crystal  space group  case  method  remark  result
wurtzite AlSb  -  (11-20) facet, thickness t = 6.6 Å  PBE  -  E_surf 0.51 J/m^2
InAlSbBi  R3m  (11-20) facet, thickness t = 9.2 Å  HSE06  -  electron affinity 3.65 eV
MgCuAl2  Cmcm  -  r2SCAN  -  density of states N(E) averaged over approximately EF ± 0.4 eV 0.256 states/eV per atom
V2MnCo  P4/mmm  -  r2SCAN  doubtful  magnetic moment per atom 0.48 μ_B/atom
GaBAs2  Pmn21  -  PBE  -  formation energy from the elements -0.04 eV/atom
Cu3PTe4  I-42m  Hg substituting for Cu (site 1 of 2), 1 in 12  r2SCAN  -  a-axis lattice constant 6.000 Å; lattice constant c 11.68 Å; average distance from the dopant site to its 4 nearest neighbors 2.832 Å; change in cell volume per atom 2.704 %
TiAl2  Cmmm  -  PBE  -  density of states N(E) averaged over approximately EF ± 0.2 eV 0.427 states/eV per atom
Ga6PAs5  Cm  (010) surface, 6.1 Å film  LDA  -  valence band maximum below the vacuum level 5.17 eV